Computed values

According to DFT-r2SCAN, V₅Ir (Cmmm, orthorhombic) has a λe-ph of 0.337 and an average distance an electron travels between collisions at room temperature of 7.254 nm.